First-principles data

fcc Ar (Fm-3m), at 4 GPa by r2SCAN+D3(BJ) (remark: doubtful) -> lattice constant a 4.700 Å, mean distance to the nearest neighbour 3.323 Å, shortest distance from Ar to its first shell of neighbours 3.323 Å, longest distance from Ar to its first shell of neighbours 3.323 Å, change in volume -30.09 %; vs expt.: Ar (fcc, Fm-3m) at ambient pressure: a = 5.316 Å (below -189.35 C)
Ni5In3 (Cmmm) by r²SCAN -> density of states within about 0.2 eV of the Fermi level 0.566 states/eV per atom
Cs2 I6 Li1 Mn1 (#164) by PET-OMat-S (machine-learned potential) -> formation energy -1.2 eV per atom
Ir2 Ni1 Pt1 (#119) by HSE -> calculated band gap 0.0 eV
Au1 Cr3 (#65) by r²SCAN (remark: not the ground state; doubtful) -> formation energy 0.5 eV per atom
Ag2 Mg1 O4 Si1 (#82), at 8 gigapascals by HSE -> volume 12 Å³ per atom
niobium oxide dichloride (#12) by rev-vdW-DF2 -> formation energy -2.0 eV per atom; vs expt.: NbOCl2 (C2): formation enthalpy -185.1 kcal/mol (298 K)
cobalt(II) oxide (#131) by AM05 -> density of states within about 0.2 eV of the Fermi level 1.187 states/eV per atom, mean Fermi velocity 1.479 10⁵ m/s, spin polarisation near the Fermi level -64.06 %, largest spin moment on one atom 0.516 μB; vs expt.: CoO (Fm-3m): ordered moment 3.8 μB (for Co, bulk)